DFT results

Task: estimate the HSE06@PBE result for wurtzite CdSe (P63mc) (started as Cmc21).
Answer: theoretical direct band gap 1.372 eV
In the lab, CdSe (P63mc) shows a band gap of 1.7 eV (hexagonal).